DFT results

NiPt3O6 (space group Cmmm) was studied in r²SCAN+U, where its density ρ equals 11.01 g/cm³ and its energy above the convex hull of competing phases equals -21 meV/atom.
Within r²SCAN+rVV10, La3AlSn3 (space group C2/m) is found to have a density ρ of 6.49 g/cm³, an energy above the convex hull of competing phases of 25 meV/atom, a cohesive energy per atom of 4.65 eV atom⁻¹ and a DOS at the Fermi level of 0.70 per eV per atom.
As measured, ZnTe (F-43m) has a density of 5.72 g/cm³ and a cohesive energy of 109 kcal/mol. Within r²SCAN+rVV10, ZnTe (space group P6_222) is found to have a density ρ of 6.29 g/cm³, an energy above the convex hull of competing phases of 141 meV/atom and a cohesive energy per atom of 2.49 eV atom⁻¹.
Ba3AlN3 (space group P6_3/m) was studied in r²SCAN, where its density ρ equals 4.92 g/cm³, its energy above the convex hull of competing phases equals 80 meV/atom and its cohesive energy per atom equals 4.30 eV atom⁻¹.
Within r²SCAN, CuRhS4 (space group P2_1/c) is found to have a density ρ of 5.14 g/cm³, an energy above the convex hull of competing phases of 10 meV/atom, a cohesive energy per atom of 3.92 eV atom⁻¹ and a DOS at the Fermi level of 0.31 per eV per atom.
ZnGeAsP (space group Cc) was studied in r²SCAN, where its density ρ equals 4.78 g/cm³, its energy above the convex hull of competing phases equals 3 meV/atom and its cohesive energy per atom equals 3.15 eV atom⁻¹.
Within r²SCAN+rVV10, Cu2Ni3Se8 (space group R-3m) is found to have a density ρ of 6.49 g/cm³, an energy above the convex hull of competing phases of 104 meV/atom, a cohesive energy per atom of 3.63 eV atom⁻¹ and a DOS at the Fermi level of 0.62 per eV per atom.
BaPdS2 (space group Cmcm) was studied in r²SCAN, where its density ρ equals 4.95 g/cm³, its energy above the convex hull of competing phases equals 6 meV/atom and its cohesive energy per atom equals 4.44 eV atom⁻¹.
Within r²SCAN+rVV10, BiScS3 (space group R3c) is found to have a density ρ of 4.91 g/cm³ and a cohesive energy per atom of 4.47 eV atom⁻¹.
Cu5O2(PO4)2 (space group P-1) was studied in r²SCAN, where its density ρ equals 4.63 g/cm³, its energy above the convex hull of competing phases equals 6 meV/atom and its cohesive energy per atom equals 4.66 eV atom⁻¹.
V6CoPd (space group P4/mmm) was studied in r²SCAN, where its density ρ equals 7.43 g/cm³, its energy above the convex hull of competing phases equals 113 meV/atom, its cohesive energy per atom equals 4.66 eV atom⁻¹ and its DOS at the Fermi level equals 0.95 per eV per atom.
Within r²SCAN+rVV10, VSe5 (space group P-1) (without spin polarization) is found to have a density ρ of 5.10 g/cm³ and a cohesive energy per atom of 3.45 eV atom⁻¹.